Computed values

## Hf5S7Se3, Br on the S site (Br_S) (site 6 of 7) in a sheet, 1 in 14
r²SCAN results
remark: doubtful
total spin moment ms of the cell: 0.333 μ_B
maximum spin magnetic moment on a single atom: 0.043 μ_B

## KCrO2 (C2/m), Pt substituting for Cr, 1 in 8
LAK results
remark: doubtful: the run may have ended in a false, metastable or unconverged electronic or spin state
total spin moment ms of the cell: 2 μ_B